Computed values

crystal, system, functional, remark, O-Al distance in the product between the atoms that were meant to bond [Å]
fluorinated α-Al2O3(0001) with 15.3 F/nm², "ligand transfer F* + Hhfac → hfac* + HF, which hands hfac to a top Al atom (originally bonded to 3 O and 3 F), surface area of 1.37 nm² per cell", r2SCAN+rVV10, the ligand ends on another atom, 3.17